DFT results

ordered SrS0.5Se0.5 [P4/mmm], -0.75% equibiaxial strain in (110)
functional: PBEsol on HSE06 bands+SOC
one-third of the trace of the electron mobility tensor at 300 K: 50.69 cm2/V·s
electron mobility μn (avg. in strained plane, T = 300 K): 49.64 cm2/V·s
μe at 300 K (⊥ strained plane): 52.77 cm2/V·s